Calculated properties

Formula  System  Theory  Si-Sn distance (bond to the leaving group) [Å]
intermediate in aqueous HO$_2$⁻ oxidation of the Si-Sn bond in the SiH$_2$(OH)-SnH$_3$ SiGeSn cluster model  3 further explicit waters, etchant at 1 mol/L, multistep oxidation; at this point: adduct  B3LYP-D4/C-PCM  3.051